Simulation summary

Formula, Symmetry, System, Functional, Remark, Result
hexagonal BN(0001)/hexagonal CuI(0001)A interface, -, -, r²SCAN+rVV10, -, work of separation 0.278 J m⁻²; shortest film–substrate distance 2.29 angstrom; dipole-induced potential shift at the interface -0.874 eV
InZnNS, "Pca2_1, no. 29", carriers: electrons, "HSE06 with spin-orbit coupling where it matters, over all directions", -, electron effective mass m* 0.16 m_0
PtSTe/MoTe2 van der Waals heterostructure, -, -, r²SCAN+rVV10, -, interface binding energy 15.7 meV Å⁻²; vdW gap width 3.88 angstrom; interface dipole (ID) -0.0184 eV
CaTa/a-Al2O3 interface, -, -, r2SCAN meta-GGA, a learned potential made the glass, vacuum work function of the separated metal slab 2.80 eV; work of adhesion Wad for rigid separation 2.73 J m⁻²
palmierite-type Ba3P2O8(0001)/hexagonal perovskite Ba5Nb4O15(0001) interface, -, -, r²SCAN+rVV10, -, work of separation 1.37 J m⁻²; shortest film–substrate distance 2.77 angstrom; dipole-induced potential shift at the interface -0.521 eV
rhombohedral KErS2(10-14)/rhombohedral InGaZnO4(11-20) interface, -, -, r²SCAN+rVV10, -, work of separation 1.61 J m⁻²; shortest film–substrate distance 2.19 angstrom; dipole-induced potential shift at the interface -0.910 eV
"Fm-3m Cu(110) on Pm-3m TbMg(110), fit 2", -, -, r²SCAN+rVV10, -, work of separation 2.81 J m⁻²; shortest film–substrate distance 2.49 angstrom; interfacial contact potential 0.808 eV
Mg/a-ZrO2 interface, -, -, r²SCAN with HSE06 band edges, a learned potential made the glass; doubtful, p-type SBH 4.41 eV
I41/amd ThCl4(001) on Ibam SiSe2(010), -, -, r²SCAN+rVV10, -, work of separation 0.233 J m⁻²; shortest film–substrate distance 3.41 angstrom; dipole-induced potential shift at the interface 0.981 eV
cubic HfN(100)/bcc Ta(100) interface, -, -, r²SCAN+rVV10, -, work of separation 5.11 J m⁻²; shortest film–substrate distance 2.14 angstrom; interfacial contact potential -1.73 eV
Ti3Ga4O12, "C2/m, no. 12", -, r2SCAN meta-GGA, -, enthalpy of formation -2.67 eV per atom
L12 NbRh3(100)/rhombohedral GeTe(11-20) stack, -, -, r²SCAN+rVV10 with HSE06 band edges, this method failed a lab check: a barrier's change between two metals on one substrate, n-type SBH 0.694 eV
monolayer PtTe2 on a HfSiS electrode, -, -, r²SCAN+rVV10 with HSE06 band edges, "this method failed a lab check: a barrier's change between two contacts, against spectra", n-type SBH 0.820 eV; p-type SBH -0.169 eV
T2-Ta5SiB2 (211) surface, -, -, r2SCAN meta-GGA, -, E_surf 3.22 J m⁻²
"rutile RuO2(100)/trigonal Ta2C(01-11) interface, lattice match 3", -, -, r²SCAN+rVV10, -, work of separation 4.43 J m⁻²; shortest film–substrate distance 1.96 angstrom; interfacial contact potential 1.21 eV
"hexagonal ZrB2(10-11)/hexagonal AlN(10-10) stack, lattice match 3", -, -, r²SCAN+rVV10 with HSE06 band edges, this method failed a lab check: a barrier's change between two metals on one substrate, n-type SBH 2.43 eV; p-type SBH 3.22 eV